G0W0@ωB97X-D3(BJ)//ωB97X-D3(BJ) predicts that gaseous Si(CH2tBu)F3 (name: trifluoro(neopentyl)silane) has a binding energy of occupied level 7, counted from the highest, with levels of like energy grouped of 15.3 eV, a binding energy of occupied level 8, counted from the highest, with levels of like energy grouped of 15.5 eV, a binding energy of occupied level 9, counted from the highest, with levels of like energy grouped of 15.7 eV, a binding energy of occupied level 10, counted from the highest, with levels of like energy grouped of 15.7 eV, a binding energy of occupied level 11, counted from the highest, with levels of like energy grouped of 16.2 eV and a binding energy of occupied level 12, counted from the highest, with levels of like energy grouped of 16.3 eV.

rev-vdW-DF2 predicts that the Ni_4 cluster on α-cristobalite SiO2(101) (2.4 OSiMe3/nm², 2.4 OH/nm²) (most stable configuration found, no reaction with the surface) (remark: the same calculation in r2SCAN+rVV10 missed its lab check; may include a change of the surface itself; an atom lies within the surface; rests on an intact structure that is metastable against reacting with the surface; the program warned about an electronic state) has an Eb = (E_slab + n E_atom − E_cluster/slab)/n of 2.63 eV.

harmonic transition-state theory on r2SCAN+rVV10//rev-vdW-DF2 predicts that the surface reaction Al(CH3)F_ads → Al(CH3)_ads + F_ads on single-crystal Pt(111) (remark: the same calculation in rev-vdW-DF2 missed its lab check on barriers; a bond is so stretched that an adsorbate may be little more than its pieces) has a log10 of the forward rate constant in s⁻¹ at 200 °C of -8.9, a log10 of the forward rate constant in s⁻¹ at 300 °C of -5.0 and a log10 of the forward rate constant in s⁻¹ at 400 °C of -2.2.

r2SCAN+rVV10 predicts that a gain peak (mostly the antisymmetric deformation of CH3 bonded to three Mo) in the infrared difference spectrum (after less before, reacting groups only, field normal to the surface, 20 cm-1 line width) of the step AlMe2(OiPr) → AlMe(OiPr)* + Me* on bare Mo(110) (1.1 nm² cell) (remark: not checked against measurements; the product may have lower forms) has an increase in infrared intensity per cell (equivalent single line of the same height) of 2.4 km/mol.

r2SCAN+rVV10 predicts that the Pt(001)/PbTiO3(001)/SrRuO3(001) capacitor, listed top to bottom, with SrO-ended SrRuO3 and tetragonal P4mm PbTiO3, in short circuit (17 cation planes thick, ending in TiO2, cubic perovskite SrRuO3 and fcc Pt strained to fit the film, abrupt single-domain model, polarized away from the top interface, at the interface that the polarization points away from) (remark: not checked against measurements) has an interfacial separation (outermost film cations to first electrode plane) of 2.31 Å, a Δz_buckling (first electrode layer) of 0.00 Å, an areal charge density σ of the nearer electrode half from Bader analysis of 1.22 e/nm², a mean Bader charge q_Bader of the film's outermost O of -1.10 e and a maximum protrusion of film oxygen beyond the film's outermost cations of 0.22 Å.

binary-encounter-Bethe (BEB) theory on G0W0 levels//ωB97X-D3(BJ) predicts that gaseous TaHF4 (name: tetrafluorohydridotantalum) (remark: not checked against measurements) has a maximum total electron-impact ionization cross section of 8.83 Å² and an electron energy E_max at peak ionization cross section of 110 eV.

PBEsol at r2SCAN's lattice predicts that H_i-La_Hf in ordered Hf0.5Zr0.5O2 (space group Pc) (polar orthorhombic phase, Hf and Zr in alternate (001) planes, charge -2, C1 symmetry, local vibrational mode: the 2nd highest of 3) has a mode frequency (harmonic) of 1094 cm^-1.

r2SCAN+rVV10 gives a surface Ga atom (bonded to 3 As, and to O of the adsorbate; 0.6 Å below the adsorbate-free surface's top heavy atom) beside intact adsorbed acetylacetone (enol) on clean (110) surface of In0.5Ga0.5As (θ = 0.69 nm⁻²) (remark: the alloy is an ordered stand-in) a minimum Ga–As bond length of 2.45 Å, a largest bonded Ga–As distance of 2.47 Å and a gallium–oxygen bond distance to the adsorbate of 2.08 Å.

optB88-vdW//rev-vdW-DF2 predicts that the reaction 3/4 Co(s) + N2O(g) → 1/4 Co3O4(s) + N2(g) (remark: not checked against measurements) has a ΔE_rxn (electronic) of -2.59 eV, a Gibbs reaction energy at 200 °C, all gases at 1 bar each of -2.52 eV, a Gibbs reaction energy at 300 °C, all gases at 1 bar each of -2.50 eV and a Gibbs reaction energy at 400 °C, all gases at 1 bar each of -2.48 eV.

PBEsol on HSE06 geometries predicts that Li_i-Y_Hf in monoclinic HfO2 (charge -1, spin 1/2, about C1 symmetry, nucleus: Hf with 7 O at 2.05 to 2.26 Å, 5.62 Å from the atom with the most spin) (remark: this charge is never the stable one) has a spin density integrated over the atom's Voronoi cell of 0.015 electrons.

RPBE + transition-state theory with a kT/h prefactor predicts that an unsaturated bond on three-coordinate Si (nearest neighbors Ge, O and Si) near the boundary between SiO2 and the (001) face of Si0.5Ge0.5 strained to the lattice parameter of Si (0.7 Å into the Si0.5Ge0.5 from interface 2, total charge 0, reaction: Si-H → bare Si + H on a nearby anion) (remark: one path at one site in one model; the same calculation in HSE06 missed its lab check) has a decadic logarithm of the forward rate constant in 1/s, corrected for zero-point energy, at 125 °C of -23.7, a decadic logarithm of the forward rate constant in 1/s, corrected for zero-point energy, at 400 °C of -8.5, a decadic logarithm of the ZPVE-corrected rate constant of the reverse reaction in s⁻¹ at 125 °C of 8.1 and a decadic logarithm of the ZPVE-corrected rate constant of the reverse reaction in s⁻¹ at 400 °C of 10.3.

r2SCAN on HSE06 geometries gives Al on Si's site next to a vacancy of O in HfSiO4 (space group I41/amd) (charge 0, spin 1/2, about Cs symmetry, nucleus: Hf with 8 O at 2.11 to 2.28 Å, 3.63 Å from the atom with the most spin) (remark: the isotropic part lacks core polarization) a ¹⁷⁷Hf isotropic hyperfine parameter a_iso of 23.7 MHz and a ¹⁷⁷Hf anisotropic hyperfine parameter b (A∥ = a + 2b) of 1.39 MHz.

r2SCAN+rVV10 on r2SCAN geometries gives an added cobalt atom in amorphous SiO2 of low density (charge state 0, averaged over cells) (remark: not checked against measurements; the glass is a bond-switching model; an electronic state is unsure) a migration barrier over 10 Å from the lowest-energy site of 1.17 eV.

LAK on r2SCAN geometries predicts that Cl_O-doped MgZnO2 (Pmc21) at 3.12% site fraction, 1.3×10²¹ Cl/cm³ (ordered alloy, periodic array of neutral dopants, site beside 2 Mg and 2 Zn, at the undoped r2SCAN lattice, site symmetry m, no spin-orbit coupling) (remark: the same calculation in HSE06 missed its lab check; another form is close in energy, and other methods may prefer it) has a m*_opt along a (rigid-band model of the undoped host at the same electron density) of 0.496 m_0, a m*_opt along b (rigid-band model of the undoped host at the same electron density) of 0.514 m_0 and an electron optical mass parallel to c for the rigid-band host at equal carrier concentration of 0.505 m_0.

RPBE on rescaled r2SCAN geometries predicts that an additional F atom in a-Ti47N33O20 (without zero-point correction, top of the lowest-barrier long-range migration path in one cell, titanium neighbors at 1.94, 1.97 and 2.01 Å) (remark: not checked against measurements; the glass itself settled at a site, which makes this unsure; the glass itself settled at a saddle, which makes this unsure; a most stable site has a host atom moved to another place, and a lower one may have been missed; for H in metallic glasses such barriers are mostly above the measured ones; a learned potential made the glass) has a diffusion activation energy of 2.83 eV.

CCSD(T)//ωB97X-D3(BJ) gives the gas-phase ligand exchange SiH3N(CH3)2 + Si(CH3)3(N(CH3)2) → SiH2(N(CH3)2)2 + SiH(CH3)3 (remark: not checked against measurements) a ΔHr(T = 298 K) of -12.8 kJ/mol.

a mean-field microkinetic model on rev-vdW-DF2 (worse than guessing on published processes) gives Ru thermal ALD on Ru(0001) with Ru(CO)5 as the precursor and H2 as the co-reactant (doses: 10 Pa for 2 s then 100 Pa for 10 s, with 5 s purges) (remark: this model missed its lab check; the model has no sink for the precursor's carbon, so any that stays limits growth; unlimited, CVD-like growth from an endless supply of gas) a net Ru loading per cycle at T = 100 °C of 3.2 atoms/nm².

r2SCAN on HSE06 geometries predicts that Si_Al-N_O in alpha-Al2O3 (space group R-3c) (charge +1, spin 1/2, about C1 symmetry, nucleus: O with 1 Si at 1.86 Å and 3 Al at 1.89 to 2.01 Å, 2.56 Å from the atom with the most spin) (remark: in a test radical the isotropic part was over 25% off the all-electron value) has an isotropic hyperfine parameter a for ¹⁷O of -9.17 MHz and a ¹⁷O anisotropic HFCC A_aniso (A∥ = A_iso + 2A_aniso) of -6.51 MHz.

r2SCAN+rVV10 + transition-state theory with a kT/h prefactor gives an N dangling bond (backed by two Si) near the interface of Si3N4 on GaN(1-100) (3.1 Å into the amorphous Si3N4 from interface 1, total charge 0, reaction: N• + H2 → N-H + H) (remark: one path at one site in one model; not checked against measurements) a decadic logarithm of the forward rate constant in 1/s, corrected for zero-point energy, at 125 °C of 9.8, a decadic logarithm of the forward rate constant in 1/s, corrected for zero-point energy, at 400 °C of 11.3, a decadic logarithm of the ZPVE-corrected rate constant of the reverse reaction in s⁻¹ at 125 °C of 2.3 and a decadic logarithm of the ZPVE-corrected rate constant of the reverse reaction in s⁻¹ at 400 °C of 6.9.

PBEsol gives random substitution of aluminum by titanium in NiAl (space group Pm-3m) (defect-to-lattice-site ratio 2.8:100, corresponding to 6% of the aluminum positions) a mass per unit volume of 6.11 g cm⁻³ and a ΔV/V0 vs. the defect-free crystal with equal site count (uncertainty ≥ 0.5 percentage points) of 1.1 %.

rev-vdW-DF2 gives the elementary step AlCl2* → AlCl* + Cl* on the Al/Cu-terminated θ-CuAl2(101) surface (remark: this method missed its lab check) an activation barrier relative to the adsorbed reactant of 0.30 eV.

RPBE predicts that NaCl (space group Fm-3m) (in shear on (001) along [110], other stresses relaxed) (remark: the same calculation in r2SCAN missed its lab check) has an ideal shear strength τ_max (first peak of true stress vs. strain) of 2.18 GPa.

ωB97M-V//ωB97X-D3(BJ) predicts that gaseous P(NH2)(NHtBu) (name: amido(tert-butylamido)phosphorus) (remark: not checked against measurements) has an adiabatic ionization energy of 5.45 eV.

HSE06 ΔSCF on r2SCAN geometries predicts that V_Y-N_O in cubic Y2O3 (charge +2, on the Y site with 6 O at 2.25 to 2.33 Å, atom: Y with 5 O at 2.17 to 2.28 Å, 2.4 Å from the defect) (remark: such values missed their lab check, which had only other elements) has an Y 3d binding energy shift with respect to the corresponding site in the pristine bulk of 0.83 eV and an Y 3d XPS chemical shift vs. the mean of all yttrium sites in the defect-free crystal of 0.80 eV.